compound  symmetry  system  functional  surface energy σ [J/m^2]
SrNiO3  Pnma  (001) surface, 10.7 Å film  PBEsol  0.83